First-principles data

[r2SCAN+rVV10] amorphous Ga–Sb–Se (5 at.% Ga, 57 at.% Sb and 38 at.% Se) (remark: a learned potential made the glass): density = 5.573 g cm⁻³, Young's modulus = 25.2 GPa, average coordination number = 2.84, bond length averaged over all bonds = 2.729 Å, formation energy per atom (E_form) = -0.108 eV per atom
[r2SCAN meta-GGA] amorphous hafnium tantalum silicon oxide (Ta/(Hf+Ta+Si) = 0.09, Si/(Hf+Ta+Si) = 0.06) (remark: a learned potential made the glass): static dielectric constant = 18.8
[r2SCAN+rVV10] amorphous YSiOx (Y:Si = 71:29) (remark: a learned potential made the glass): density = 4.548 g cm⁻³, Young's modulus = 107 GPa, mean cation coordination number = 5.84, bond length averaged over all bonds = 2.177 Å, formation energy per atom (E_form) = -3.62 eV per atom
[r2SCAN with HSE06's shift] amorphous SiAlZrOx (Si:Al:Zr = 75:17:8) (remark: a learned potential made the glass): calculated optical band gap Eg from the Tauc plot = 6.22 eV, optical constant n at 633 nm = 1.543